DFT results

At the r²SCAN+rVV10 level, SrAgSb (P21/m, no. 11) shows a mean Bader atomic volume of strontium of 19.8 Å³, a mean Bader atomic volume of silver of 23.9 Å³ and a mean Bader atomic volume of antimony of 36.9 Å³.
According to r2SCAN, SrLaPt2 (Amm2, no. 38) has a mean Bader atomic volume of strontium of 18.3 Å³, a mean Bader atomic volume of lanthanum of 22.8 Å³ and a mean Bader atomic volume of platinum of 30.8 Å³.